1. La6S2Se3Sn (space group C2/m, #12): r²SCAN+rVV10 DOS(EF) 0.44 per eV per atom
2. Ge4PtRh (space group C2/c, #15): r²SCAN DOS(EF) 0.33 per eV per atom
3. KLiSe3U (space group Cmcm, #63): r²SCAN+rVV10 DOS(EF) 0.34 per eV per atom
4. Cr5N4Ta3 (space group P4mm, #99): r²SCAN DOS(EF) 0.26 per eV per atom
5. BaAu3Sb (space group Cmcm): r²SCAN+rVV10 DOS(EF) 0.29 per eV per atom
6. Al2B2Co5Si (space group P4/mbm, #127): r²SCAN DOS(EF) 0.31 per eV per atom
7. MoSe10Ta4 (space group R3m, #160): r²SCAN+rVV10 DOS(EF) 0.39 per eV per atom
8. Ca2Ga5Ir3 (space group Ibam, #72): r²SCAN DOS(EF) 0.49 per eV per atom